Computed values

rhombohedral Ag2SnSb (space group R3m) by MACE-MPA-0 (machine-learned potential) (remark: without LO-TO splitting) → highest optical phonon frequency at Γ 109 1/cm